Computed values

PBE0-D3(BJ)//ωB97X-D3(BJ) run on the gas-phase ion-pair formation e⁻ + Cr(CO)5(NCMe) → Cr(CO)4(NCMe)⁻ (rearranged) + CO⁺ + e⁻, NCMe: acetonitrile (remark: not checked against measurements) finished: 0 K thermochemical threshold energy = 14.23 eV
ωB97M-V/C-PCM//B3LYP-D4 run on Si–O bond cleavage in Si(OH)F2-OSi(OH)3 (SiO2 cluster model) by HO2⁻ in aqueous solution with the anion's O–O bond left intact, 3 extra explicit H2O, [etchant] = 1 M, associative pathway (remark: this method missed its lab check) finished: maximum Gibbs energy rise from the reactants or any on- or off-path minimum to a later transition state at 25 °C = 84.7 kJ mol⁻¹, log10 of the pseudo-first-order Eyring rate constant per bond in s⁻¹ at 25 °C and 1 mol/L etchant = -2.0
r²SCAN on HSE06 geometries run on 4H-SiC (P63mc), Pt on Si's site, 4H polytype, charge -1, spin 3/2, on the hexagonal site of Si, about C3v symmetry, nucleus: C with 3 Si at 1.84 Å and 1 Pt at 2.09 Å, 2.09 Å from the atom with the most spin finished: Voronoi spin population of the atom = 0.258 electrons
rev-vdW-DF2 run on bare (110)-oriented NiAl surface, ordered monolayer of the phosphonic acid C11H25O4P (R-PO(OH)2 → RPO3H* + ½ H2, R = 11-hydroxyundecyl), 3.46 × 10¹⁴ molecules/cm², 2 per cell (remark: this kind of calculation missed its lab check; such changes were mostly too negative) finished: ΔWF upon coating = -1.21 eV
CCSD(T)//ωB97X-D3(BJ) run on the gas-phase insertion Ta(CH3)3Cl2 + GeH2 → Ta(GeH2CH3)(CH3)2Cl2 (remark: the same calculation in ωB97M-V missed its lab check on activation energies; part of the path wasn't followed, so the barrier may be higher; its basis overbinds saddles with such heavy atoms, so the barrier is probably too low) finished: enthalpy change from the separated reactants to the singlet activated complex at 298 K = -18.3 kJ mol⁻¹
r2SCAN meta-GGA run on In2O3 (amorphous), O atom (bonded to 4 In; 3.07 Å from the defect) at an O vacancy (charge 0; the missing O was bonded to 4 In; nearest metals In at 2.0 Å, In at 2.2 Å, In at 2.5 Å, In at 2.5 Å and In at 3.4 Å) (remark: not checked against measurements; a learned potential made the glass; it may ionize in a larger cell; with the core hole its sign may differ) finished: ΔEB(O 1s, initial state) with respect to the pristine-film O average = 0.07 eV, O 1s binding energy shift without final-state effects, relative to the same atom in the absence of the defect = -0.08 eV
RPBE run on diamond-cubic germanium (Fd-3m), Ga–Si defect pair (Ga_Ge–Si_Ge), at the measured lattice, charge -1, C3v symmetry, local vibrational mode: the highest of 2, mainly a stretch of Ga-Si finished: harmonic frequency calculated in the 64-atom host supercell with one k-point = 395 1/cm
TASK on r²SCAN+rVV10 geometries run on a shorted capacitor of polar (Pca21) HfO2 (001) between Ti-ended TiN(111) electrodes, 8 cation planes thick, rock-salt TiN strained to fit the film, abrupt single-domain model, polarization counted from cubic fluorite, with 1/2 O removed and 1/2 N added for each outermost cation at its top interface, at the top electrode (remark: the same calculation in r2SCAN+rVV10 missed its lab check; a band edge is near the Fermi level in r2SCAN+rVV10, so carriers may spill into the film; electrons in the film probably pin an interface's barrier; includes any change in the interface's bonding) finished: electron barrier change ΔΦn upon polarization switching (away from the electrode minus toward it) = 1.68 eV
r2SCAN meta-GGA run on amorphous Ga2O3, O atom (bonded to 3 Ga; 2.74 Å from the defect) at an O vacancy holding one H (charge +1; as H on metal; the missing O was bonded to 3 Ga; nearest metals Ga at 1.9 Å, Ga at 1.9 Å, Ga at 2.2 Å, Ga at 3.2 Å and Ga at 3.4 Å) (remark: not checked against measurements; a learned potential made the glass; without the cell's charged background, about 0.2 eV higher per unit of positive charge; with the core hole its sign may differ) finished: ΔEB(O 1s, initial state) with respect to the pristine-film O average = -0.30 eV, O 1s binding energy shift without final-state effects, relative to the same atom in the absence of the defect = 0.15 eV
LAK on r²SCAN geometries run on amorphous InGaZnO4 with a low mass density of 4.75 g cm⁻³, O atom (neighbours Zn at 1.92 Å (which has 4 O), In at 2.12 Å (4 O), In at 2.31 Å (4 O), In at 2.32 Å (6 O); 3.49 Å from the defect) at an O vacancy holding one H (charge 0; as H on metal; the missing O was bonded to 3 In; nearest metals In at 2.3 Å, In at 2.3 Å, In at 3.0 Å, Zn at 3.2 Å and Ga at 3.2 Å) (remark: not checked against measurements; a learned potential made the glass; this form is never the stable one in HSE06) finished: ¹⁷O Fermi contact term = -110 MHz, smallest-magnitude ¹⁷O A-tensor principal component = -95.0 MHz, principal ¹⁷O HFCC (middle in magnitude) = -95.0 MHz, largest-magnitude principal component of the oxygen-17 hyperfine interaction = -141 MHz
HSE06-D3(BJ)//r²SCAN+rVV10 run on aminated monoclinic HfO2(001), with 3.8 bridging NH2 and 3.8 bridging OH per nm², reaction N-H* + AlMe3 → N-AlMe2* + CH4 (first ligand exchange), 1.06 nm² surface cell finished: vacuum-referenced LUMO level of the slab after the step and desorption of any gaseous product = -1.99 eV
r²SCAN on HSE06 geometries run on baddeleyite (zirconium oxide), C–Y defect pair (C_O–Y_Zr), charge 0, spin 1/2, on the O site with 3 Zr at a mean 2.09 Å, about C1 symmetry, nucleus: Zr with 7 O at 2.04 to 2.28 Å, 3.17 Å from the atom with the most spin (remark: the isotropic part lacks core polarization; in a test radical the isotropic part was over 25% off the all-electron value) finished: ⁹¹Zr dipolar hyperfine term T (A∥ = a_iso + 2T) = -1.92 MHz
binary-encounter-Bethe (BEB) theory on G0W0 levels//ωB97X-D3(BJ) run on gaseous IrCp(C2H4)(CO), name: carbonyl(cyclopentadienyl)(ethylene)iridium (remark: not checked against measurements) finished: total electron impact ionisation cross-section at 8 eV = 0.0984 Å², total electron impact ionisation cross-section at 10 eV = 1.09 Å², total electron impact ionisation cross-section at 12 eV = 2.79 Å², total electron impact ionisation cross-section at 15 eV = 5.78 Å², total electron impact ionisation cross-section at 20 eV = 11.7 Å², total electron impact ionisation cross-section at 30 eV = 20.2 Å²
r2SCAN meta-GGA run on substitutional P on an Mo site at the coincidence interface between tetragonal MoSi2(110) and Ru(0001), one solute per 1.24 nm² of interface, lattice-matched at 7:19 surface cells with a 4.2° twist, mismatch strain of 1.6% and 1.3% taken up by Ru (remark: not checked against measurements; an idealized interface, with no sites tried inside the Ru) finished: energy of the solute at its most stable segregation site minus that on a substitutional site in bulk MoSi2 = -3.64 eV
LAK with a full core hole on r²SCAN geometries run on amorphous In-Ga-Zn oxide (In:Ga:Zn = 5:1:6), O atom (neighbours Zn at 2.01 Å (which has 5 O), In at 2.13 Å (5 O), In at 2.15 Å (6 O), In at 2.55 Å (5 O)), defect-free, quenched sample 6, 1 eV broadening, energy scale calibrated to ZnO's measured peak (remark: such values missed their lab check; a learned potential made the glass) finished: O K-edge absorption threshold (taken at a cross-section of 0.25 Mb) = 531.64 eV, O K-edge XAS centroid (528–548 eV) = 538.02 eV, energy position of peak 1 of 3 in the O K-edge X-ray absorption near-edge structure = 533.5 eV, energy of the 2nd of 3 peaks in the O K-edge XANES = 537.2 eV, O K-edge photoabsorption peak location (no. 3 of 3) = 539.3 eV
RPBE//rev-vdW-DF2 run on SiH3SiH2SiH2 adsorbed on the W-precovered (18.5 nm⁻²), Si-terminated (112) surface of tetragonal WSi2, 1.24 nm² surface supercell (remark: the same calculation in rev-vdW-DF2 missed its lab check on clean surfaces; an adsorbate has partly split; an adsorbed state may be short-lived; the layer is metastable) finished: formation energy relative to SiH4(g) and H2(g) = -4.60 eV, adsorption energy relative to that on the clean surface (positive = destabilized) = -4.37 eV